compound, space group, system, method, remark, result
ZrTiMnRu, F-43m, -, r²SCAN, doubtful, electronic DOS in a window of about ±0.4 eV centered on the Fermi energy 0.796 states/eV per atom; spin polarization P close to the Fermi level -50.50 %; largest atomic spin magnetic moment 2.266 Bohr magnetons; orbital moment m_orb of the most strongly magnetic element 0.021 Bohr magnetons
TiCu2Al, P2/m, "neutral Cu vacancy (next to 4 Al, 6 Cu and 2 Ti), 36-atom cell", HSE, -, electronic DOS in a window of about ±0.4 eV centered on the Fermi energy 0.540 states/eV per atom
Rh7Yb4Sb6, "Im-3m, No. 229", -, HSE, -, electronic DOS in a window of about ±0.4 eV centered on the Fermi energy 0.302 states/eV per atom
ZrLaN2, "R-3m, No. 166", "neutral C_i defect, 28-atom simulation cell", r²SCAN, -, electronic DOS in a window of about ±0.4 eV centered on the Fermi energy 0.241 states/eV per atom
Au2Pd5V, "I4/mmm, No. 139", "neutral H_i defect, 32-atom simulation cell", r²SCAN, "doubtful: the cells may be in different spin or electronic states, so their differences needn't come from the stated change", electronic DOS in a window of about ±0.4 eV centered on the Fermi energy 0.712 states/eV per atom
BaSrCaFeO6, F-43m, "Sc substituting for Ca, 1 in 4", r²SCAN, -, electronic DOS in a window of about ±0.4 eV centered on the Fermi energy 0.322 states/eV per atom; spin polarization P close to the Fermi level -76.17 %; net spin magnetization integrated over the cell 15 Bohr magnetons; largest atomic spin magnetic moment 2.389 Bohr magnetons
ordered SrCuSi1.75Ge0.25, "Cm, No. 8", -, GGA-PBEsol, -, "electronic DOS in a window of about ±0.4 eV centered on the Fermi energy 0.352 states/eV per atom; energy of mixing ΔE_mix (reference states: SrCuSi2 and SrCuGe2, both in space group Cmcm) -0.728 meV atom⁻¹"
In2NiIrMg4, "P-6m2, No. 187", -, DFT-LDA, -, electronic DOS in a window of about ±0.4 eV centered on the Fermi energy 0.478 states/eV per atom
PdMnTe, "R3m, No. 160", -, GGA-PBEsol, -, electronic DOS in a window of about ±0.4 eV centered on the Fermi energy 0.307 states/eV per atom; largest atomic spin magnetic moment 4.179 Bohr magnetons
fluorite-type In2Pt, -, "As_Pt defect, 1/8 substitution", r²SCAN+SOC, -, electronic DOS in a window of about ±0.4 eV centered on the Fermi energy 0.308 states/eV per atom
Ir3V, "Pm-3m, No. 221", "Sb_V defect, 1/8 substitution", GGA-PBEsol, -, electronic DOS in a window of about ±0.4 eV centered on the Fermi energy 0.627 states/eV per atom
Pd3VTi4, "P4/mmm, No. 123", "neutral Vac_Ti defect (next to 8 Pd and 4 Ti), 32-atom simulation cell", r²SCAN, -, electronic DOS in a window of about ±0.4 eV centered on the Fermi energy 1.037 states/eV per atom
YLaP2, "R-3m, No. 166", "Se_P defect, 12.5% Se-doped", r²SCAN-L, -, electronic DOS in a window of about ±0.4 eV centered on the Fermi energy 0.167 states/eV per atom
Co2NiTe4, "I4_1/amd, No. 141", "neutral Ni_Co defect, 28-atom simulation cell", AM05, -, electronic DOS in a window of about ±0.4 eV centered on the Fermi energy 0.531 states/eV per atom
NbCr2Pd9, P4/mmm, "neutral Pd-on-Nb antisite, 48-atom cell", GGA-PBEsol, -, electronic DOS in a window of about ±0.4 eV centered on the Fermi energy 1.001 states/eV per atom; spin polarization P close to the Fermi level 45.41 %; net spin magnetization integrated over the cell 22.17 Bohr magnetons; largest atomic spin magnetic moment 2.978 Bohr magnetons
CoIr2Pt3, "Cmmm, No. 65", -, r²SCAN, -, electronic DOS in a window of about ±0.4 eV centered on the Fermi energy 1.160 states/eV per atom; spin polarization P close to the Fermi level -8.43 %; largest atomic spin magnetic moment 2.236 Bohr magnetons
GaLa, "C2/c, No. 15", "Si_Ga defect, 1/14 substitution", GGA-PBEsol, -, electronic DOS in a window of about ±0.4 eV centered on the Fermi energy 1.030 states/eV per atom
ZnPdYGe2, "I-4m2, No. 119", "Al_Ge defect, 1/10 substitution", rev-vdW-DF2, -, electronic DOS in a window of about ±0.4 eV centered on the Fermi energy 0.238 states/eV per atom
6R-tantalum diselenide, -, "Ge_Ta defect (site 2 of 2), 1/8 substitution", r²SCAN+D3(BJ), -, electronic DOS in a window of about ±0.4 eV centered on the Fermi energy 0.417 states/eV per atom
Sc2RuPd, P4/mmm, -, GGA-PBEsol, doubtful, electronic DOS in a window of about ±0.4 eV centered on the Fermi energy 0.333 states/eV per atom
In3Pd4, "R-3, No. 148", -, BEEF-vdW, -, electronic DOS in a window of about ±0.4 eV centered on the Fermi energy 0.371 states/eV per atom
ZnAuZr2, "I4/mmm, No. 139", -, HSE, -, electronic DOS in a window of about ±0.4 eV centered on the Fermi energy 0.822 states/eV per atom
ZnAg5Sb, "P4/mmm, No. 123", "In_Zn defect, 12.5% In-doped", GGA-PBEsol, doubtful, electronic DOS in a window of about ±0.4 eV centered on the Fermi energy 0.339 states/eV per atom
Cu3BaS3, "R-3, No. 148", "I_S defect, 1/12 substitution", GGA-PBEsol, "doubtful: the average over energy may be far from the value at the Fermi level itself, and can even change the other way", electronic DOS in a window of about ±0.4 eV centered on the Fermi energy 0.511 states/eV per atom
Fe5HfB2, "Immm, No. 71", "neutral V_Fe defect (10-fold site), 24-atom simulation cell", HSE, -, electronic DOS in a window of about ±0.4 eV centered on the Fermi energy 0.288 states/eV per atom; spin polarization P close to the Fermi level 1.94 %; net spin magnetization integrated over the cell 33.44 Bohr magnetons; largest atomic spin magnetic moment 2.800 Bohr magnetons
WNbTe4, "P-3m1, No. 164", "Ta_W defect, 1/6 substitution", HSE, -, electronic DOS in a window of about ±0.4 eV centered on the Fermi energy 0.460 states/eV per atom
PdNbSi, "Pnma, No. 62", -, optB88-vdW, -, electronic DOS in a window of about ±0.4 eV centered on the Fermi energy 0.574 states/eV per atom
ZrHf3O, "Pm-3m, No. 221", "S_O defect, 1/8 substitution", HSE, -, electronic DOS in a window of about ±0.4 eV centered on the Fermi energy 0.523 states/eV per atom
Sb10Se3, "R-3m, No. 166", "neutral V_Se defect (3-fold site), 52-atom simulation cell", vdW-DF-cx, -, electronic DOS in a window of about ±0.4 eV centered on the Fermi energy 0.230 states/eV per atom
Ni2CoTi2Si10, "R-3m, No. 166", "neutral V_Si defect (next to 1 Co, 3 Ni and 6 Si), 45-atom simulation cell", r²SCAN, -, electronic DOS in a window of about ±0.4 eV centered on the Fermi energy 0.317 states/eV per atom
Sc2CrIr5B2, P4/mbm, -, GGA-PBEsol, -, electronic DOS in a window of about ±0.4 eV centered on the Fermi energy 0.506 states/eV per atom; spin polarization P close to the Fermi level 59.78 %; largest atomic spin magnetic moment 2.299 Bohr magnetons
Al4Hf2ZrC6, R3m, "neutral C vacancy (site 1 of 6), 52-atom cell", GGA-PBEsol, -, electronic DOS in a window of about ±0.4 eV centered on the Fermi energy 0.178 states/eV per atom